First-principles data

| compound | space group | functional | magnetic moment per atom [μ_B/atom] |
|---|---|---|---|
| tetragonal Ca2Pd3Bi4 | I4/mmm | r2SCAN | 0.00 |
| rhombohedral Y2NS | R-3m | r2SCANh | 0.00 |